Q: What does anisotropic Eliashberg theory in PBEsol, with spin-orbit coupling give for Th<sub>2</sub>CN (R-3m)?
A: The anisotropic Migdal–Eliashberg critical temperature T<sub>c</sub> with spin–orbit coupling (SOC) is 14.9 K.

Task: estimate the rev-vdW-DF2 result for WMoSe4 (Pmma).
Answer: net spin moment 0.00 Bohr magnetons per atom